{"compound": "RbKZnSn", "space_group": "P2_1/m, no. 11", "method": "HSE06", "minimum first-shell distance around Rb [angstrom]": 3.809, "longest Rb–X distance (X = first-shell neighbor) [angstrom]": 4.750}
{"compound": "SrMgTiPt2", "space_group": "I-4m2", "method": "HSE06", "calculated energy gap [eV]": 0.00}
{"compound": "TaTiW4Mo2", "space_group": "P-4m2, no. 115", "method": "PBEsol", "bulk modulus B [GPa]": 271}
{"compound": "LaYCd2", "space_group": "Fm-3m, no. 225", "method": "r²SCAN", "density of electronic states g(E) within roughly 0.2 eV on either side of the Fermi level [states/eV per atom]": 1.181, "mean carrier speed at the Fermi energy [10⁵ m/s]": 2.714, "free-carrier plasma energy averaged over all directions [eV]": 3.321, "bulk resistivity × MFP, directional mean [10⁻¹⁶ Ω m²]": 14.66}
{"compound": "Cu2PS4", "space_group": "I-42m, no. 121", "system": "ε_biax = +2.4% in the (001) plane", "method": "SevenNet-l3i5 (machine-learned potential)", "wavenumber of the lowest-lying optical phonon at the Brillouin zone centre (negative if imaginary) [cm⁻¹]": 70.12}
{"compound": "SrCu2O3", "space_group": "Pmmn", "system": "-0.5% uniaxial strain along [001]", "method": "PBEsol", "remark": "without LO-TO splitting", "maximum zone-center phonon frequency (no LO-TO splitting) [cm⁻¹]": 618}
{"compound": "Al3N2P", "space_group": "Imm2, no. 44", "system": "ε_biax = -0.8% in the (001) plane", "method": "WC", "calculated energy gap [eV]": 0.00}
{"compound": "RbKCaH4", "space_group": "I4mm, no. 107", "system": "+1.8% [001]/[100] shear strain", "method": "BEEF-vdW", "strain energy Es [meV per atom]": 0.258, "shear stress σs [GPa]": 0.215}
{"compound": "Sr2Pt2InSi", "space_group": "P4mm", "method": "HSE06", "calculated energy gap [eV]": 0.00}
{"compound": "AgZrPd2", "space_group": "P4/mmm", "method": "PBEsol", "ΔEf [eV per atom]": -0.53}
{"compound": "TaZrCN", "space_group": "P6_3mc, no. 186", "method": "PBEsol", "density of electronic states g(E) within roughly 0.2 eV on either side of the Fermi level [states/eV per atom]": 0.257, "modulus of rigidity (Hill average) [GPa]": 168.1, "Young's modulus E in the Hill approximation [GPa]": 421.6, "elastic stiffness c11 [GPa]": 495.9, "elastic stiffness c12 [GPa]": 172.5, "elastic stiffness c13 [GPa]": 161.7}
{"compound": "Hg4OTe3", "space_group": "P3m1, no. 156", "method": "r²SCAN", "wavenumber of the lowest-lying optical phonon at the Brillouin zone centre (negative if imaginary) [cm⁻¹]": -140.9}
{"compound": "TaTiSi", "space_group": "P-62m, no. 189", "method": "r²SCAN", "density of electronic states g(E) within roughly 0.2 eV on either side of the Fermi level [states/eV per atom]": 0.764}
{"compound": "Ba3Se2Te", "space_group": "P-3m1, no. 164", "method": "r²SCAN", "V/N [A^3/atom]": 39.0}
{"compound": "ScGaAl2N4", "space_group": "P-42m", "system": "+0.5% biaxial strain in the (001) plane", "method": "r²SCAN+rVV10", "strain energy Es [meV per atom]": 0.347, "average of the two in-plane principal stresses (tension taken as positive) [GPa]": 1.060}
{"compound": "Nb3MoCN2", "space_group": "Immm, no. 71", "method": "PBEsol", "ΔEf [eV per atom]": -0.88}
{"compound": "Hf2AlC MAX phase", "space_group": "P6_3/mmc, no. 194", "method": "HSE06", "V/N [A^3/atom]": 16.6}
{"compound": "Ba3SrAu2O4Br2", "space_group": "Cm", "method": "PBEsol", "wavenumber of the lowest-lying optical phonon at the Brillouin zone centre (negative if imaginary) [cm⁻¹]": 40.48, "one-third of the trace of the high-frequency dielectric tensor": 3.964, "isotropically averaged refractive index n(λ → ∞)": 1.991}
{"compound": "Al3As2Sb", "space_group": "Imm2, no. 44", "method": "r²SCAN", "cell length a [angstrom]": 4.133, "unit-cell parameter b [angstrom]": 12.40, "lattice parameter c [angstrom]": 5.839, "mass per unit volume [g/cm³]": 3.913, "average nearest-neighbor distance [angstrom]": 2.492, "minimum first-shell distance around Sb [angstrom]": 2.628}
{"compound": "TaAl3", "space_group": "P4/mmm, no. 123", "method": "PET-OMAD-S (machine-learned potential)", "modulus of rigidity (Hill average) [GPa]": 38.46, "Young's modulus E in the Hill approximation [GPa]": 103.1, "elastic stiffness c11 [GPa]": 239.2, "elastic stiffness c12 [GPa]": 72.01, "elastic stiffness c13 [GPa]": 26.69, "elastic stiffness c33 [GPa]": 241.0}
{"compound": "TiNbCoSi2", "space_group": "I-4m2, no. 119", "system": "under 2.5 GPa", "method": "r²SCAN", "wavenumber of the lowest-lying optical phonon at the Brillouin zone centre (negative if imaginary) [cm⁻¹]": 93.37}
{"compound": "Mg3ZnO4", "space_group": "P-6m2", "method": "PBEsol", "calculated Eg (direct) [eV]": 2.663}
{"compound": "InTiGa2", "space_group": "P4/mmm, no. 123", "method": "PET-MAD-S 1.6 (machine-learned potential)", "elastic stiffness c44 [GPa]": 26.23, "ν_VRH": 0.344, "aggregate compressional wave velocity VP [km/s]": 4.117, "aggregate shear-wave velocity VS [km/s]": 2.007, "ΘD (elastic) [K]": 259.2}
{"compound": "Li2RaPbSe4", "space_group": "I-42m, no. 121", "method": "PBEsol", "CBM effective mass [m0]": 0.38}